Calculated properties

- Ni₂Al₂Si in P3m1, No. 156: a calculation of the electrons' pair interaction (RPA screening on LDA's bands) Coulomb parameter μ 0.15